PBEsol ΔSCF on r2SCAN geometries run on wurtzite AlN (space group P63mc), Hf on Al's site next to a vacancy of Al, charge -2, atom: N with 2 Al at 1.80 Å and 1 Hf at 1.93 Å, 1.9 Å from the defect (remark: such values missed their lab check) finished: N 1s core-level shift (CLS) referenced to the ideal bulk crystal = -1.99 eV
rev-vdW-DF2 run on bare θ-TaN(0001), ending in Ta, ordered monolayer of the amine C10H6F17N (R-NH2 → RNH2*, R = 1H,1H,2H,2H-perfluorodecyl), molecular coverage 3.84 nm⁻², 2 per periodic cell (remark: this kind of calculation missed its lab check) finished: monolayer thickness d between the uppermost atoms of the uncoated substrate and of the molecules, neglecting H = 15.5 Å
binary-encounter-Bethe (BEB) theory on G0W0 levels//ωB97X-D3(BJ) run on gaseous GeCl3(acac), name: (acetylacetonato)trichlorogermane (remark: not checked against measurements) finished: total ionization cross section at an incident electron energy of 10 eV = 0.00303 Å², total ionization cross section at an incident electron energy of 12 eV = 0.722 Å², total ionization cross section at an incident electron energy of 15 eV = 3.73 Å², total ionization cross section at an incident electron energy of 20 eV = 9.98 Å², total ionization cross section at an incident electron energy of 30 eV = 19.1 Å², total ionization cross section at an incident electron energy of 50 eV = 26.7 Å²
HSE06 at r2SCAN's lattice run on HfO2 (space group Pca21), Si-for-Hf substitution (Si_Hf), C1 geometry, q = -2 finished: length of the shortest Si–O bond at the defect center = 1.751 Å
r²SCAN run on N_O near the a-HfO2/a-InGaZn4O7 interface, 0.8 Å from interface 2 in a-InGaZn4O7, coordinated by 1 Hf, 1 In and 2 Zn (remark: one site in one model; one charge is only metastable; the glass itself may hold the carrier; includes a wider rearrangement of the stack; not converged with the cell's size; the same calculation in HSE06 missed its lab check) finished: (+4/+3) charge transition level above the a-InGaZn4O7 VBM = 1.37 eV, (+2/+1) charge transition level above the a-InGaZn4O7 VBM = 1.41 eV
PBEsol on HSE06 geometries run on 3C-SiC (space group F-43m), Be-for-Si substitution (Be_Si), 3C polytype, charge 0, spin 1, about C2v symmetry, nucleus: Si with 4 C at 1.87 to 1.90 Å, 1.87 Å from the atom with the most spin, mean of 4 alike (remark: the isotropic part lacks core polarization) finished: isotropic ²⁹Si hyperfine parameter A_iso = 7.48 MHz, anisotropic HF interaction constant b for ²⁹Si (defined by A∥ = a + 2b) = -0.41 MHz
LAK ΔSCF on r2SCAN geometries run on amorphous indium-zinc oxide (1:2 In:Zn), In atom (with a share of the trapped electrons; neighbours O at 2.10, 2.13, 2.17 and 2.18 Å; nearest metal In at 2.91 Å; 2.94 Å from the defect) at interstitial H (charge -1; as a hydroxyl; nearest metals Zn at 2.5 Å, Zn at 2.6 Å, Zn at 2.7 Å, Zn at 2.8 Å and Zn at 2.9 Å) (remark: not checked against measurements; a learned potential made the glass; it may ionize in a larger cell; metals trap two of the electrons, and in HSE06 such forms are almost never as stable as charge +1; includes a lasting rearrangement of the glass; without the cell's charged background, about 0.2 eV higher per unit of positive charge) finished: In 3d core-level shift (CLS) from the mean In binding energy in the pristine film = -0.47 eV
r2SCAN with HSE06 band edges + a hydrogenic model with r2SCAN's band mass run on luzonite Ga3AlAs4, Sn-for-Al substitution (Sn_Al), ordered phase of the alloy, optimal growth conditions for incorporation, chemical potentials of 0 eV (Sn) and -1.1 eV (Al) relative to their elemental references (remark: not checked against measurements) finished: formation energy at the VBM for charge state 0 = 1.10 eV
RPBE//rev-vdW-DF2 run on reaction Zr(CH3O)(MeCp)2(CH3)* + H* → Zr(CH3O)(MeCp)2* + CH4* on Al-terminated D023-ZrAl3(110) (remark: this method puts whole depositions too far uphill) finished: reaction energy for separately adsorbed reactants and products = -1.03 eV
HISS run on monoclinic ZrO2, Ir-for-Zr substitution (Ir_Zr), total magnetic moment 4 μB for q = +3 and 3 μB for q = +2 (remark: the spin is unsure; such values missed their lab check) finished: E(q = +3, Req of q = +2) − E(q = +3, Req of q = +3) = 1.28 eV, Huang–Rhys factor in charge state +3, starting from the geometry of charge state +2 = 32, effective mode energy in charge state +3, one-dimensional +3/+2 configuration coordinate = 35 meV, E(q = +2, Req of q = +3) − E(q = +2, Req of q = +2) = 1.36 eV, Huang–Rhys factor in charge state +2, starting from the geometry of charge state +3 = 32, effective mode energy in charge state +2, one-dimensional +3/+2 configuration coordinate = 38 meV
one-shot HSE06 on r2SCAN+rVV10 orbitals and geometries run on a free-standing (101) film of 8 cation layers cut from monoclinic (P21/c) Hf0.5Zr0.5O2, Hf and Zr in alternate planes, with 3 H2O taken up on each face per 41 Å² cell (remark: not checked against measurements; sensitive to the arrangement of H) finished: shift in bulk-based ionization potential from the bare-slab value (averaged over both surfaces) = -0.13 eV
r2SCAN + T-matrix run on cubic BAs (space group F-43m), Ni-for-B substitution (Ni_B), charge state +1 (remark: not checked against measurements; rough, as its electronic state depends on the k-points) finished: lowest phonon resonance frequency (sharp or broad resonance) in the scattering phase shifts = 2.6 THz